First-principles data

We ran WC on Pt3Ni4 in R3m and found that its DOS near EF (about ±0.2 eV) is 1.613 states/eV per atom, its spin polarization near the Fermi level is -68.50 % and its largest local magnetic moment (spin contribution) is 0.797 Bohr magnetons.
When cadmium substituting for gold in Y4AuCu2Zn in R-3m (substituted fraction x = 1/4) is calculated with optB88-vdW (remark: doubtful: it includes the strain energy of another functional's geometry), the ΔE_sub is 1.47 eV.
We ran PET-MAD-S 1.6 (machine-learned potential) on the neutral silicon vacancy (site 1 of 2) in ordered Sn0.5Si1.5GeC in Fmm2 (vs. pure elements, 32 atoms/cell) (remark: doubtful: it relaxed to a cell whose proportions differ from the given one's by over 8%) and found that its ΔEf is -0.11 eV.
When YSc4(110) surface in I4/mmm (4.7 Å thick) is calculated with rMS-RPBEl, the calculated electronic band gap is 0.00 eV.